Formula, Symmetry, System, Theory, Remark, Electron affinity (EA) [eV]
NiCsI3, "P6_3/mmc, No. 194", "(10-10) facet, 6.8 Å thin film", DFT (r2SCAN), not the ground state, 3.66